Simulation summary

formula & case & method & remark & result \\
\hline
hydroxylated monoclinic ZrO2(-111), with 4.5 bridging OH per nm² & surface Zr atom (bonded to 6 O, and to N of the adsorbate; 1.3 Å below the adsorbate-free surface's top heavy atom) beside intact adsorbed benzotriazole, coverage 0.75 per nm² & r2SCAN ΔSCF on r2SCAN+rVV10 geometries & its lab check passed, but had no case like this; its calibration, in a metal, may not carry over; at best metastable, as a reacted form is lower; a bond of the surface opens; less sure for a transition metal in a compound & Zr 3d5/2 binding energy (referenced to the vacuum level of the adsorbate-free surface, calibrated to one measured line) 186.34 eV \\
TiSi$_2$(001) (Strukturbericht C54, clean surface) & Zr atom (in C9H17N2Zr; bonded to 2 N and 5 C, and to 2 Si and Ti of the surface) of reacted ZrCp(NMe2)3 (split into C9H17N2Zr (on Si and Ti) and C2H6N (on Ti)), areal coverage of 0.64 per square nanometer & RPBE ΔSCF on r2SCAN+rVV10 geometries & its lab check passed, but had no case like this; the thin slab distorts; the surface is metastable, as it has a lower form; its calibration, in a metal, may not carry over; other products may be lower; less sure for a transition metal in a compound & Zr 3d5/2 binding energy (referenced to the Fermi level, calibrated to one measured line) 179.98 eV \\